At the MACE-MPA-0+D3(BJ) (machine-learned potential) level, SiSn (Imm2, #44) (+1.2% (001) biaxial strain) shows an average volume per atom of 27 Å³ per atom.